We ran DFT-PBEsol on LaIrAu in P-6m2 and found that its N(E) within ~0.2 eV of E_F is 1.039 states/eV per atom, its average Fermi velocity is 2.501 10⁵ m/s, its Drude ħω_p (rms average over x, y and z) is 3.328 eV, its free-carrier plasma energy in the ab plane is 3.514 eV, its Drude plasma frequency for light polarized along c is 2.923 eV and its orientationally averaged ρλ figure of merit is 14.25 10⁻¹⁶ Ω m².